{"formula": "monoclinic Mg3GaV4P16O48", "sg": "P2", "xc": "r2SCAN+U", "density [g/cm³]": 3.02}